When the band of the Si-H stretch of SiH bonded to Ge and two Si (one mode per cell) at the reacting site after the step Cl* + H* → HCl(g) (with one atom from each of two neighbouring top atoms that aren't dimerised (SiH-Cl and GeH-H); each site atom also has an outer H) on Si(001)-(2×1) surface terminated with hydrogen except at the reaction site (supercell cross-section 2.4 nm²) is calculated with GGA-PBEsol (remark: not checked against measurements; the product may have lower forms), the infrared intensity (per cell, field normal to the surface) is 14 km/mol.
We ran GGA-PBEsol on the band of the Si-O stretch of O bonded to Hf and Si (mixed with the motion of the slab's own bonds; one mode per cell) at the reacting site before the step O-H* + O-HfCl3* → (O)2HfCl2* + HCl (earlier: HfCl4 binds at O-H and loses Cl as HCl) on amorphous SiO2 slab bearing 4.1 OH per square nanometer of surface (supercell cross-section 1.5 nm²) (remark: not checked against measurements; one small patch, and a learned potential made the glass) and found that its infrared intensity (per cell, field normal to the surface) is 300 km/mol.